DFT results

Crystal  Space group  System  Method  Remark  Result
AlTi₂C  P6₃/mmc  B at a vacancy trap on the Ti sublattice, nearest neighbors of B: 3 C  r²SCAN  rough, from a coarse k-mesh  relaxation volume -5.9 Å^3
nickel monoaluminide (NiAl)  Pm-3m  point defect Cᵢ  r²SCAN  another form has nearly the same energy  defect relaxation volume (216-site supercell) 11.1 Å^3; nearest defect atom–Al distance 1.86 angstrom; Bader charge of the C defect atom -1.98 e
wurtzite AlN  P63mc  Ir on Al's site, in its lowest form at each charge  HSE  not checked against measurements  relaxation volume ΔV_rel of the +1 charge state, Fermi energy at the valence band edge 4.1 Å^3; defect relaxation volume in charge state +1 at EF = E_CBM 11.1 Å^3; strain derivative of the defect formation energy, dE_f/dε, for biaxial tension in the (001) plane, q = +1, EF at the VBM -79 meV/%; lowest slope of formation energy vs. tensile strain among defect orientations, uniaxial stress along [100], charge +1, Fermi level at the valence band maximum -49 meV/%; formation energy change per unit tensile strain under [100] uniaxial stress, highest value over orientations, q = +1, EF at the valence band maximum 14 meV/%
face-centered cubic silver  -  point defect Ni_Ag  GGA-PBEsol  this method missed its lab check  relaxation volume -6.4 Å^3; slope of the defect formation energy versus biaxial strain in the (111) plane (tensile positive) 53 meV/%; dE_f/dε (uniaxial stress ∥ [100], tensile ε > 0) 7 meV/%
α-tantalum  -  point defect Mn_Ta  RPBE  the same calculation in PBEsol missed its lab check  relaxation volume -7.5 Å^3; slope of the defect formation energy versus biaxial strain in the (110) plane (tensile positive) 87 meV/%; dE_f/dε (uniaxial stress ∥ [100], tensile ε > 0) 21 meV/%
β-gallium oxide  C2/m  point defect Ptᵢ, in the lowest-lying minimum on its diffusion path  GGA-PBEsol  a rival form or path lies close; not checked against measurements  relaxation volume ΔV_rel of the +2 charge state, Fermi energy at the valence band edge 18.4 Å^3; defect relaxation volume in charge state +2 at EF = E_CBM 33.0 Å^3
scandium trialuminide (Al₃Sc)  Pm-3m  Mg substituting for Al at the (111) coherent twin boundary, mirror twin  r2SCAN (VASP)  -  ΔV_rel at a site remote from the fault plane 6.4 Å^3
theta-alumina  C2/m  F_O–Va_Al center, lowest-energy configuration for each charge state  DD-r2SCAN  not checked against measurements  relaxation volume ΔV_rel of the -2 charge state, Fermi energy at the valence band edge -2.6 Å^3; defect relaxation volume in charge state -2 at EF = E_CBM -17.1 Å^3; strain derivative of the defect formation energy, dE_f/dε, for biaxial tension in the (001) plane, q = -2, EF at the VBM 240 meV/%; formation energy strain slope, uniaxial tension ∥ [100], q = -2, EF − E_VBM = 0 -46 meV/%
wurtzite gallium nitride  -  As_N–As_N center, lowest-energy configuration for each charge state  HSE  not checked against measurements  relaxation volume in charge state 0 34.6 Å^3; strain derivative of the formation energy in charge state 0 under tensile biaxial strain in the (001) plane -624 meV/%; dE_f/dε for uniaxial stress ∥ [100] (ε > 0 in tension, q = 0, min. over orientations) -216 meV/%; strain derivative of the defect formation energy for uniaxial stress along [100] (tensile strain positive), charge state 0, maximum over defect orientations -204 meV/%
germanium-I  -  point defect Crᵢ, in the lowest-lying minimum on its diffusion path  GGA-PBEsol  the same calculation in r2SCAN missed its lab check  relaxation volume ΔV_rel of the +1 charge state, Fermi energy at the valence band edge 11.4 Å^3; defect relaxation volume in charge state +1 at EF = E_CBM 18.5 Å^3
bixbyite indium oxide  -  Si_In–Va_In center, lowest-energy configuration for each charge state  r²SCAN  not checked against measurements  relaxation volume ΔV_rel of the -2 charge state, Fermi energy at the valence band edge 0.1 Å^3; defect relaxation volume in charge state -2 at EF = E_CBM -10.7 Å^3; minimum dE_f/dε over defect orientations for biaxial tensile strain in the (001) plane, q = -2, EF at the VBM -95 meV/%; largest (most positive) strain derivative of the formation energy among defect orientations, (001) biaxial tension, charge state -2, Fermi level at the valence band maximum 61 meV/%; lowest slope of formation energy vs. tensile strain among defect orientations, uniaxial stress along [110], charge -2, Fermi level at the valence band maximum -128 meV/%; formation energy change per unit tensile strain under [110] uniaxial stress, highest value over orientations, q = -2, EF at the valence band maximum 95 meV/%
monoclinic HfO2  P21/c  interstitial P, in the lowest form on its migration path  r²SCAN  not checked against measurements  relaxation volume ΔV_rel of the -1 charge state, Fermi energy at the valence band edge 9.1 Å^3; defect relaxation volume in charge state -1 at EF = E_CBM 8.2 Å^3
diamond cubic silicon  -  Ge_Si–Va_Si center, in the lowest-lying minimum on its diffusion path  GGA-PBEsol  a rival form or path lies close; the same calculation in r2SCAN missed its lab check  relaxation volume in charge state 0 -23.2 Å^3
rhodium (Rh)  Fm-3m  point defect Clᵢ, ground-state configuration, Cl adjacent to 6 Rh  r²SCAN  rough, from a coarse k-mesh  relaxation volume 20.7 Å^3
4H-silicon carbide  -  point defect Snᵢ, in the lowest-lying minimum on its diffusion path  r²SCAN  depends on the cell's size; not checked against measurements  relaxation volume in charge state 0 25.2 Å^3
alpha-quartz germanium dioxide  -  point defect Va_O, lowest-energy configuration for each charge state  r²SCAN  not checked against measurements  relaxation volume ΔV_rel of the +2 charge state, Fermi energy at the valence band edge -13.2 Å^3; defect relaxation volume in charge state +2 at EF = E_CBM 0.1 Å^3; strain derivative of the defect formation energy, dE_f/dε, for biaxial tension in the (001) plane, q = +2, EF at the VBM 95 meV/%; lowest slope of formation energy vs. tensile strain among defect orientations, uniaxial stress along [100], charge +2, Fermi level at the valence band maximum -46 meV/%; formation energy change per unit tensile strain under [100] uniaxial stress, highest value over orientations, q = +2, EF at the valence band maximum 92 meV/%